Calculated properties

Within DLPNO-CCSD(T)/CBS//B3LYP-D4 plus ωB97M-V/SMD solvation, the Si–N bond-breaking reaction between HF and Si(NH2)(OH)2-NH2 (silicon nitride in the cluster approximation) under aqueous conditions (3 added explicit waters, c(etchant) = 1 mol/L, along the associative path) (remark: this method missed its lab check; ωB97M-V's Si-N barriers are far below those from measured etch rates) is found to have a Gibbs energy barrier at 25 °C (largest rise from the reactants or any minimum reached first) of 27.3 kJ/mol and a log10 of the Eyring rate per bond in s⁻¹ (25 °C, 1 mol/L of etchant) of 8.0.
one platinum atom incorporated in delta-phase Ni2Si at the nickel lattice site 3.8 Å below the (100) surface terminated by nickel (unit cell with b < a < c) was studied in rev-vdW-DF2, where its height of Pt above the clean surface's top atoms equals -3.71 Å, its displacement of Pt from the lattice site equals 0.06 Å, its distance from Pt to the nearest Si equals 2.37 Å, its distance from Pt to the nearest Ni equals 2.64 Å, its Bader charge of Pt equals -1.30 e and its largest displacement of a host atom equals 0.17 Å.